Relaxed structures from a DFT study of S on C's site at the 90° Shockley partial in C (Fd-3m)

They can include metastable forms and reference structures, such as a clean host or a free molecule. Learned potentials proposed many of the starting structures, and made any amorphous part.

The defect in the dipole's cell (C575S), relaxed in r2SCAN:
576
Lattice="12.3639 -12.4029 0.0097 13.8274 12.4029 -0.0127 0 0 10.0687" pbc="T T T"
C 12.937 -10.569 0.025
C 14.344 -10.036 0.022
C 9.936 -8.521 0.032
C 14.283 -8.491 0.016
C 11.377 -7.988 0.023
C 15.704 -7.958 0.01
C 6.928 -6.463 0.022
C 11.348 -6.437 0.015
C 15.691 -6.431 0.006
C 8.401 -5.926 0.012
C 12.804 -5.922 0.011
C 12.821 -4.377 0.007
C 17.148 -4.403 0.002
C 5.401 -3.85 0.008
C 14.287 -3.869 0.003
C 18.594 -3.917 0.012
C 9.898 -3.842 0.007
C 18.633 -2.385 0.019
C 22.833 -2.423 0.005
C 9.958 -2.288 0.007
C 2.363 -1.815 0.019
C 11.474 -1.79 0.003
C 2.2 -0.248 0.037
C 11.623 -0.245 0.011
C 0.715 0.263 0.023
C 4.981 0.317 0.048
C 13.238 1.806 -0.004
C 4.835 1.893 0.007
C 8.992 1.93 0.014
C 10.423 2.378 0.001
C 19.294 3.815 0.029
C 10.48 3.903 0
C 11.926 4.396 -0.003
C 20.778 4.354 0.023
C 11.951 5.928 -0.001
C 16.314 5.921 -0.002
C 7.637 5.951 -0.005
C 9.078 6.439 0.008
C 13.397 6.441 -0.003
C 17.785 6.446 0.009
C 9.077 7.949 0.023
C 13.383 7.982 -0.002
C 17.766 8.01 0.003
C 10.504 8.463 -0.001
C 14.821 8.505 -0.001
C 14.76 10.051 0.001
C 11.864 10.54 -0.004
C 10.041 -10.073 0.055
C 20.082 -1.932 0.118
C 22.471 1.767 0.057
C 19.349 2.233 0.074
C 8.771 0.447 0.171
C 20.424 -0.46 0.422
C 7.27 0.458 0.841
C 21.915 -0.447 1.104
C 6.943 1.946 1.137
C 7.663 -3.816 1.238
C 7.673 -2.234 1.205
C 9.261 -1.741 1.248
C 13.793 -0.263 1.244
C 18.104 -0.311 1.217
C 15.292 0.243 1.223
C 15.442 1.784 1.232
C 16.985 2.277 1.223
C 8.322 2.477 1.245
C 17.033 3.832 1.245
C 5.482 4.462 1.23
C 10.787 -10.587 1.294
C 12.199 -10.051 1.29
C 12.121 -8.503 1.281
C 16.427 -8.467 1.262
C 9.164 -8.025 1.286
C 13.552 -7.979 1.275
C 9.137 -6.45 1.275
C 13.53 -6.437 1.27
C 17.842 -6.435 1.252
C 19.284 -5.951 1.262
C 6.183 -5.941 1.277
C 10.608 -5.924 1.274
C 14.974 -5.921 1.265
C 19.292 -4.451 1.272
C 10.62 -4.365 1.269
C 14.994 -4.387 1.261
C 6.171 -4.35 1.264
C 20.723 -3.967 1.313
C 12.104 -3.859 1.266
C 16.446 -3.888 1.258
C 16.506 -2.35 1.252
C 3.131 -2.322 1.278
C 12.169 -2.313 1.263
C 17.958 -1.873 1.259
C 22.125 -1.946 1.267
C 4.591 -1.763 1.286
C 13.66 -1.806 1.255
C 4.438 -0.199 1.346
C 9.511 -0.19 1.308
C 24.758 0.243 1.261
C 2.896 0.292 1.308
C 10.966 0.282 1.277
C 11.092 1.832 1.262
C 2.719 1.856 1.273
C 21.584 2.223 1.305
C 12.553 2.329 1.255
C 4.104 2.405 1.261
C 21.514 3.818 1.282
C 12.628 3.872 1.254
C 8.342 3.962 1.254
C 18.536 4.335 1.277
C 9.78 4.428 1.258
C 14.095 4.38 1.251
C 9.797 5.938 1.264
C 14.121 5.925 1.255
C 18.535 5.922 1.268
C 11.234 6.441 1.259
C 15.583 6.44 1.255
C 11.225 7.966 1.261
C 15.565 7.994 1.258
C 12.65 8.492 1.258
C 17.02 8.527 1.261
C 12.596 10.031 1.256
C 14.007 10.565 1.259
C 13.864 12.135 1.263
C 20.723 -2.473 1.352
C 19.935 1.698 1.369
C 19.565 0.159 1.471
C 7.367 -0.159 2.315
C 6.205 2.472 2.434
C 12.941 -10.568 2.543
C 14.347 -10.034 2.542
C 9.918 -8.528 2.542
C 14.284 -8.492 2.533
C 11.37 -7.994 2.538
C 15.705 -7.965 2.526
C 6.922 -6.468 2.537
C 11.344 -6.441 2.532
C 15.69 -6.439 2.523
C 8.395 -5.926 2.529
C 12.802 -5.924 2.528
C 17.125 -5.935 2.515
C 12.82 -4.379 2.524
C 17.138 -4.424 2.518
C 8.396 -4.342 2.516
C 18.577 -3.958 2.523
C 14.286 -3.871 2.519
C 5.433 -3.822 2.527
C 9.891 -3.837 2.527
C 18.596 -2.473 2.531
C 22.83 -2.406 2.531
C 9.941 -2.279 2.529
C 14.352 -2.329 2.513
C 5.391 -2.222 2.518
C 2.354 -1.818 2.532
C 11.468 -1.786 2.527
C 15.817 -1.831 2.506
C 7.019 -1.7 2.452
C 15.942 -0.282 2.486
C 24.048 -0.295 2.493
C 2.194 -0.247 2.543
C 11.616 -0.244 2.538
C 17.404 0.191 2.457
C 22.506 0.197 2.456
C 0.72 0.263 2.53
C 8.817 0.317 2.55
C 13.112 0.261 2.517
C 17.653 1.738 2.514
C 13.244 1.806 2.507
C 22.362 1.762 2.529
C 4.81 1.943 2.527
C 8.959 1.88 2.511
C 14.738 2.311 2.496
C 23.82 2.32 2.532
C 10.405 2.355 2.516
C 10.47 3.893 2.515
C 14.811 3.858 2.505
C 6.202 3.969 2.471
C 20.763 4.344 2.539
C 11.921 4.391 2.512
C 16.301 4.363 2.506
C 7.63 4.457 2.506
C 11.948 5.925 2.515
C 16.319 5.923 2.511
C 7.637 5.957 2.517
C 9.08 6.439 2.528
C 13.395 6.44 2.513
C 17.795 6.446 2.521
C 9.079 7.943 2.544
C 13.381 7.981 2.515
C 17.778 8.024 2.517
C 10.501 8.468 2.525
C 14.819 8.504 2.515
C 14.756 10.049 2.516
C 11.856 10.545 2.513
C 19.979 -1.946 2.646
C 19.259 2.23 2.595
C 19.266 3.81 2.56
C 5.03 0.446 2.7
C 19.652 -0.46 2.94
C 6.519 0.454 3.376
C 18.14 -0.446 3.6
C 21.952 -0.319 3.747
C 15.278 0.242 3.75
C 6.847 1.934 3.669
C 16.944 2.285 3.748
C 10.754 -10.59 3.798
C 12.183 -10.054 3.799
C 12.113 -8.506 3.796
C 16.426 -8.462 3.789
C 9.164 -8.012 3.8
C 13.548 -7.982 3.792
C 9.138 -6.446 3.79
C 13.527 -6.44 3.787
C 17.844 -6.435 3.772
C 6.178 -5.945 3.793
C 10.608 -5.923 3.789
C 14.97 -5.926 3.782
C 19.285 -5.946 3.785
C 6.169 -4.355 3.784
C 10.621 -4.366 3.784
C 14.989 -4.395 3.779
C 19.292 -4.443 3.793
C 20.727 -3.957 3.817
C 12.104 -3.86 3.781
C 16.436 -3.901 3.775
C 7.657 -3.818 3.773
C 16.488 -2.376 3.77
C 3.121 -2.332 3.784
C 12.172 -2.315 3.779
C 7.665 -2.232 3.753
C 17.923 -1.928 3.759
C 22.095 -1.895 3.782
C 4.559 -1.764 3.781
C 13.66 -1.808 3.771
C 9.221 -1.742 3.807
C 13.792 -0.263 3.769
C 4.289 -0.193 3.843
C 24.742 0.244 3.764
C 2.845 0.286 3.811
C 10.914 0.288 3.809
C 11.078 1.833 3.776
C 15.418 1.787 3.754
C 2.715 1.859 3.791
C 12.542 2.327 3.762
C 21.591 2.289 3.812
C 4.104 2.42 3.789
C 8.286 2.396 3.755
C 17.016 3.84 3.768
C 21.528 3.844 3.798
C 8.325 3.926 3.764
C 12.623 3.872 3.767
C 18.519 4.343 3.796
C 9.77 4.41 3.774
C 14.09 4.381 3.763
C 5.485 4.458 3.751
C 9.791 5.929 3.781
C 14.119 5.925 3.768
C 18.529 5.922 3.785
C 11.232 6.435 3.774
C 15.58 6.44 3.769
C 11.224 7.96 3.776
C 15.563 7.991 3.771
C 12.649 8.492 3.773
C 17.016 8.521 3.774
C 12.595 10.035 3.772
C 14.008 10.567 3.774
C 13.865 12.137 3.768
C 20.72 -2.454 3.851
C 9.364 -0.195 3.853
C 20.126 1.72 3.865
C 20.498 0.172 3.989
C 6.427 -0.178 4.83
C 17.532 0.191 4.943
C 15.704 -7.959 5.044
C 11.342 -6.441 5.049
C 15.69 -6.432 5.041
C 8.394 -5.932 5.046
C 12.8 -5.924 5.045
C 17.13 -5.926 5.033
C 8.399 -4.353 5.032
C 12.818 -4.38 5.041
C 17.147 -4.407 5.037
C 5.401 -3.852 5.041
C 14.284 -3.872 5.036
C 18.594 -3.922 5.048
C 9.895 -3.845 5.041
C 22.828 -2.42 5.037
C 5.343 -2.295 5.031
C 9.956 -2.29 5.04
C 14.35 -2.33 5.031
C 11.471 -1.791 5.035
C 15.821 -1.834 5.021
C 6.796 -1.726 4.964
C 15.977 -0.293 4.985
C 24.092 -0.289 5.023
C 11.618 -0.246 5.042
C 22.644 0.188 4.991
C 13.098 0.258 5.021
C 17.649 1.735 4.982
C 13.22 1.807 5.013
C 4.835 1.893 5.042
C 8.991 1.93 5.047
C 14.686 2.313 4.997
C 10.421 2.378 5.033
C 6.207 2.452 4.967
C 10.479 3.903 5.033
C 14.792 3.861 5.017
C 6.197 3.958 5
C 7.629 4.447 5.021
C 11.924 4.397 5.029
C 16.281 4.371 5.019
C 11.95 5.928 5.032
C 16.308 5.924 5.027
C 7.637 5.951 5.03
C 9.078 6.439 5.043
C 13.396 6.442 5.029
C 17.783 6.441 5.038
C 13.382 7.982 5.031
C 17.766 8.007 5.034
C 10.502 8.463 5.032
C 14.82 8.505 5.032
C 14.758 10.052 5.034
C 11.858 10.542 5.028
C 12.933 -10.569 5.058
C 14.342 -10.036 5.056
C 9.915 -8.526 5.059
C 14.282 -8.491 5.05
C 11.367 -7.993 5.055
C 6.918 -6.47 5.056
C 18.631 -2.395 5.055
C 20.078 -1.941 5.146
C 2.362 -1.815 5.053
C 2.199 -0.248 5.071
C 0.713 0.264 5.056
C 4.981 0.317 5.082
C 22.379 1.757 5.06
C 19.241 2.223 5.069
C 23.818 2.327 5.054
C 19.26 3.806 5.061
C 20.754 4.343 5.055
C 9.076 7.948 5.057
C 8.77 0.447 5.205
C 20.403 -0.472 5.434
C 7.271 0.458 5.876
C 21.903 -0.449 6.132
C 7.672 -2.235 6.239
C 18.079 -0.322 6.248
C 15.26 0.237 6.248
C 15.361 1.79 6.228
C 6.944 1.945 6.172
C 16.833 2.277 6.206
C 10.765 -10.588 6.315
C 12.186 -10.052 6.314
C 12.115 -8.505 6.311
C 16.427 -8.467 6.296
C 9.152 -8.031 6.319
C 13.549 -7.98 6.308
C 9.13 -6.454 6.308
C 13.528 -6.438 6.303
C 17.842 -6.435 6.287
C 19.284 -5.951 6.298
C 6.177 -5.947 6.312
C 10.604 -5.928 6.307
C 14.972 -5.923 6.299
C 19.291 -4.451 6.309
C 6.168 -4.352 6.299
C 10.617 -4.367 6.303
C 14.991 -4.389 6.295
C 20.722 -3.965 6.348
C 12.101 -3.861 6.3
C 16.443 -3.891 6.293
C 7.661 -3.818 6.272
C 16.499 -2.356 6.286
C 3.131 -2.323 6.312
C 12.165 -2.315 6.297
C 17.952 -1.878 6.294
C 22.121 -1.944 6.299
C 4.59 -1.763 6.32
C 13.652 -1.81 6.287
C 9.26 -1.742 6.282
C 13.778 -0.267 6.274
C 9.51 -0.191 6.342
C 24.748 0.243 6.291
C 2.896 0.292 6.342
C 10.965 0.282 6.31
C 19.925 1.647 6.322
C 11.089 1.832 6.295
C 2.718 1.856 6.306
C 21.553 2.212 6.331
C 12.545 2.33 6.285
C 4.104 2.405 6.295
C 8.323 2.477 6.28
C 16.985 3.835 6.27
C 21.492 3.808 6.314
C 12.623 3.873 6.287
C 8.343 3.962 6.289
C 18.508 4.331 6.308
C 9.78 4.428 6.292
C 14.087 4.382 6.282
C 5.482 4.462 6.264
C 9.797 5.939 6.299
C 14.117 5.926 6.287
C 18.523 5.921 6.301
C 11.234 6.442 6.293
C 15.579 6.443 6.288
C 11.224 7.967 6.294
C 15.563 7.994 6.291
C 12.649 8.493 6.291
C 17.019 8.526 6.294
C 12.593 10.033 6.289
C 14.005 10.566 6.292
C 13.86 12.136 6.294
C 20.722 -2.47 6.388
C 4.438 -0.2 6.38
C 19.547 0.132 6.485
C 7.368 -0.159 7.35
C 17.382 1.73 7.419
C 17.125 -5.933 7.55
C 14.344 -2.335 7.546
C 15.802 -1.838 7.538
C 7.019 -1.7 7.486
C 15.911 -0.3 7.513
C 24.048 -0.297 7.526
C 17.341 0.185 7.464
C 22.511 0.194 7.495
C 13.233 1.807 7.543
C 8.96 1.879 7.547
C 14.706 2.313 7.527
C 6.205 2.472 7.469
C 14.796 3.86 7.539
C 6.202 3.969 7.505
C 11.921 4.39 7.548
C 16.283 4.367 7.538
C 7.63 4.457 7.541
C 11.948 5.924 7.55
C 16.311 5.926 7.546
C 13.395 6.439 7.548
C 13.381 7.98 7.549
C 14.818 8.503 7.549
C 14.755 10.049 7.549
C 11.856 10.545 7.546
C 12.937 -10.568 7.572
C 14.344 -10.034 7.572
C 9.919 -8.529 7.574
C 14.282 -8.492 7.566
C 11.369 -7.995 7.569
C 15.704 -7.965 7.56
C 6.922 -6.468 7.575
C 11.343 -6.442 7.565
C 15.689 -6.438 7.557
C 8.396 -5.927 7.564
C 12.801 -5.925 7.561
C 12.818 -4.381 7.557
C 17.138 -4.421 7.553
C 8.396 -4.342 7.55
C 18.578 -3.953 7.559
C 14.282 -3.874 7.553
C 5.432 -3.822 7.561
C 9.891 -3.838 7.561
C 18.597 -2.464 7.567
C 22.831 -2.406 7.565
C 9.941 -2.279 7.563
C 5.391 -2.222 7.552
C 2.354 -1.818 7.565
C 11.466 -1.787 7.561
C 2.193 -0.247 7.576
C 11.614 -0.244 7.573
C 0.718 0.263 7.561
C 8.818 0.317 7.585
C 13.106 0.26 7.553
C 22.382 1.755 7.567
C 4.81 1.943 7.561
C 23.826 2.318 7.557
C 10.407 2.354 7.553
C 10.471 3.893 7.551
C 19.244 3.881 7.612
C 20.767 4.337 7.583
C 7.638 5.958 7.552
C 9.081 6.44 7.563
C 17.789 6.448 7.557
C 9.079 7.945 7.579
C 17.776 8.024 7.551
C 10.502 8.468 7.559
C 19.982 -1.933 7.687
C 5.03 0.446 7.733
S 19.132 2.087 7.794
C 19.648 -0.432 7.992
C 6.519 0.454 8.41
C 18.137 -0.421 8.624
C 6.848 1.934 8.704
C 10.769 -10.592 8.834
C 12.189 -10.054 8.831
C 12.116 -8.506 8.829
C 16.425 -8.462 8.823
C 9.18 -8.003 8.837
C 13.549 -7.981 8.825
C 9.147 -6.441 8.826
C 13.528 -6.439 8.821
C 17.845 -6.434 8.806
C 6.18 -5.942 8.83
C 10.612 -5.92 8.823
C 14.971 -5.925 8.816
C 19.285 -5.944 8.819
C 6.17 -4.353 8.819
C 10.623 -4.364 8.819
C 14.989 -4.394 8.813
C 19.293 -4.439 8.827
C 12.105 -3.859 8.816
C 16.436 -3.898 8.809
C 7.658 -3.817 8.808
C 16.487 -2.372 8.803
C 3.121 -2.332 8.818
C 12.172 -2.315 8.814
C 7.665 -2.231 8.787
C 17.919 -1.915 8.789
C 22.105 -1.896 8.821
C 4.558 -1.764 8.815
C 13.659 -1.808 8.807
C 9.222 -1.742 8.842
C 13.79 -0.263 8.806
C 21.975 -0.331 8.794
C 15.272 0.24 8.787
C 24.749 0.243 8.799
C 2.845 0.286 8.844
C 10.917 0.288 8.847
C 11.082 1.832 8.816
C 15.4 1.789 8.797
C 2.713 1.859 8.824
C 12.549 2.327 8.806
C 16.89 2.284 8.763
C 4.103 2.42 8.822
C 8.287 2.396 8.79
C 17.002 3.841 8.797
C 21.564 3.847 8.847
C 8.326 3.926 8.798
C 12.625 3.872 8.806
C 9.771 4.41 8.809
C 14.091 4.379 8.803
C 18.513 4.365 8.846
C 5.485 4.459 8.785
C 9.792 5.929 8.815
C 14.119 5.924 8.806
C 18.524 5.935 8.829
C 11.233 6.434 8.809
C 15.58 6.439 8.807
C 11.225 7.96 8.811
C 15.562 7.991 8.807
C 12.65 8.491 8.808
C 17.015 8.521 8.809
C 12.597 10.033 8.807
C 14.01 10.566 8.808
C 13.868 12.136 8.801
C 20.728 -3.953 8.852
C 20.723 -2.446 8.889
C 4.289 -0.193 8.877
C 9.365 -0.195 8.889
C 21.725 2.292 8.906
C 20.556 0.177 9.063
C 20.413 1.702 9.055
C 6.427 -0.178 9.864
C 6.796 -1.726 9.998
C 15.99 -0.286 10.02
C 17.557 0.202 9.973
C 22.674 0.187 10.035
C 17.714 1.735 9.992
C 6.206 2.452 10.001
C 6.197 3.959 10.034
C 17.131 -5.924 10.067
C 8.403 -4.349 10.066
C 5.343 -2.294 10.065
C 14.353 -2.326 10.066
C 15.826 -1.829 10.056
C 24.107 -0.294 10.062
C 13.106 0.26 10.063
C 14.722 2.312 10.057
C 14.805 3.858 10.061
C 7.629 4.447 10.055
C 16.293 4.363 10.061
